First-principles data

## Cs2TlTiCl6 [R-3], Te substituting for Cl, 1 in 18
TASK results
M<sub>tot</sub> per cell: 2 Bohr magnetons
largest single-site spin moment (m<sub>max</sub>): 0.973 Bohr magnetons

## CaWO4 [C2/c], Ta substituting for W, 1 in 4
PBEsol+SOC results
M<sub>tot</sub> per cell: 0.995 Bohr magnetons
largest single-site spin moment (m<sub>max</sub>): 0.125 Bohr magnetons
maximum absolute local orbital moment: 0.005 Bohr magnetons